Calculated properties

DFT-PBEsol predicts that the (100) face of YNiCuSi2 (yttrium nickel copper silicide) [I-4m2, no. 119] (d_slab = 11.8 Å) has a surface energy of 1.96 J/m2. MACE-MPA-0 (machine-learned potential) gives the (111) face of Rb2PdI6 (rubidium palladium iodide) [Fm-3m, no. 225] (d_slab = 6.4 Å) a surface energy of 0.03 J/m2.